At the PBEsol ΔSCF on r²SCAN+rVV10 geometries level, a surface Zr atom (bonded to 6 O; 1.4 Å below the surface's top heavy atom; one of 9 alike) of bare monoclinic ZrO2(-111) (remark: its lab check passed, but had no case like this; less sure for a transition metal in a compound) shows a Zr 3d5/2 binding energy shift relative to the substrate peak of 0.03 eV.
At the r²SCAN ΔSCF on r²SCAN+rVV10 geometries level, a Zr atom (in C8H26N4Zr; bonded to 4 N, and to 2 O of the surface) of reacted Zr(NMe2)4 (turned into C8H26N4Zr (with H2 from the slab, on O)) on OH-terminated amorphous SiO2 (4.1 OH nm⁻²) (0.69 nm⁻² coverage) (remark: not checked against measurements; one small patch, and a learned potential made the glass; the surface is metastable, as it has a lower form; other products may be lower; less sure for a transition metal in a compound) shows a core-level Zr 3d5/2 binding-energy shift (relative to Zr bonded to 4 N in gaseous Zr(NMe2)4) of 1.34 eV, an initial-state part of the Zr 3d5/2 shift (relative to Zr bonded to 4 N in gaseous Zr(NMe2)4) of 1.86 eV and a final-state (screening) part of the Zr 3d5/2 shift (relative to Zr bonded to 4 N in gaseous Zr(NMe2)4) of -0.52 eV.